Simulation summary

Calculations on LiLa(CN2)2 (space group P21/m) with r²SCAN yield a highest phonon frequency of 2201 cm-1, a highest longitudinal phonon frequency at gamma of 2201 cm-1, a mean phonon frequency of 558 cm-1, a Debye temperature of the mean phonon frequency of 1070 K, a widest phonon gap of 690 cm-1 and a zero point energy of 103.7 meV/atom.
With r2SCAN+U, we obtain for LiNbO3-type manganese metastannate a highest phonon frequency of 695 cm-1, a mean phonon frequency of 338 cm-1, a Debye temperature of the mean phonon frequency of 648 K, a widest phonon gap of 34 cm-1, a zero point energy of 62.8 meV/atom and an isochoric specific heat at 298 K of 0.442 J/(g K).
With r2SCAN+rVV10, we obtain for ordered In2Se2.5S0.5 (space group C2/m) (remark: has imaginary modes; may be too low, without LO-TO splitting) a highest phonon frequency of 233 cm-1.
Calculations on PtPdS2 (space group Pmna) with r²SCAN (remark: may be too low, without LO-TO splitting) yield a highest phonon frequency of 447 cm-1.
Calculations on FePS (space group Pmn21) with r²SCAN yield a highest phonon frequency of 456 cm-1, a mean phonon frequency of 316 cm-1, a Debye temperature of the mean phonon frequency of 607 K, a widest phonon gap of 0 cm-1, a zero point energy of 58.9 meV/atom and an isochoric specific heat at 298 K of 0.516 J/(g K).
With r2SCAN+U, we obtain for Nb2Mn4O9 (space group P-3c1) a highest phonon frequency of 757 cm-1, a mean phonon frequency of 330 cm-1, a Debye temperature of the mean phonon frequency of 634 K, a widest phonon gap of 0 cm-1, a zero point energy of 61.5 meV/atom and an isochoric specific heat at 298 K of 0.539 J/(g K).
Calculations on RbRa2Ni2F9 (space group R3m) with r2SCAN+U yield a highest phonon frequency of 486 cm-1, a highest longitudinal phonon frequency at gamma of 484 cm-1, a mean phonon frequency of 214 cm-1, a Debye temperature of the mean phonon frequency of 411 K, a widest phonon gap of 0 cm-1 and a zero point energy of 39.8 meV/atom.
Calculations on VZrO4 (space group P2/c) with r2SCAN+U yield a highest phonon frequency of 849 cm-1, a highest longitudinal phonon frequency at gamma of 804 cm-1, a mean phonon frequency of 397 cm-1, a Debye temperature of the mean phonon frequency of 762 K, a widest phonon gap of 0 cm-1 and a zero point energy of 73.8 meV/atom.
Calculations on AuRbTe (space group Pmma) with r2SCAN+rVV10 yield a highest phonon frequency of 208 cm-1, a highest longitudinal phonon frequency at gamma of 207 cm-1, a mean phonon frequency of 81 cm-1, a Debye temperature of the mean phonon frequency of 155 K, a widest phonon gap of 0 cm-1 and a zero point energy of 15.0 meV/atom.
With r²SCAN, we obtain for TaPtMgO6 (space group P4_2nm) (remark: may be too low, without LO-TO splitting) a highest phonon frequency of 817 cm-1.
Calculations on CrSrTeO6 (space group P312) with r²SCAN yield a highest phonon frequency of 741 cm-1, a mean phonon frequency of 385 cm-1, a Debye temperature of the mean phonon frequency of 738 K, a widest phonon gap of 28 cm-1, a zero point energy of 71.6 meV/atom and an isochoric specific heat at 298 K of 0.453 J/(g K).
With r²SCAN, we obtain for ordered Sr0.5Ca0.5TiN2 (space group P4mm) a highest phonon frequency of 872 cm-1, a highest longitudinal phonon frequency at gamma of 872 cm-1, a mean phonon frequency of 357 cm-1, a Debye temperature of the mean phonon frequency of 686 K, a widest phonon gap of 0 cm-1 and a zero point energy of 66.5 meV/atom.
Calculations on CrMnLaSr3O8 (space group Amm2) with r2SCAN+U yield a highest phonon frequency of 790 cm-1, a mean phonon frequency of 315 cm-1, a Debye temperature of the mean phonon frequency of 604 K, a widest phonon gap of 0 cm-1, a zero point energy of 58.5 meV/atom and an isochoric specific heat at 298 K of 0.443 J/(g K).
With r2SCAN+rVV10, we obtain for BiCs4SbCl12 (space group I4_1/amd) a highest phonon frequency of 341 cm-1, a highest longitudinal phonon frequency at gamma of 340 cm-1, a mean phonon frequency of 129 cm-1, a Debye temperature of the mean phonon frequency of 247 K, a widest phonon gap of 30 cm-1 and a zero point energy of 24.0 meV/atom.
With r²SCAN, we obtain for RhMgLa2O6 (space group P2_1/c) (remark: may be too low, without LO-TO splitting) a highest phonon frequency of 678 cm-1.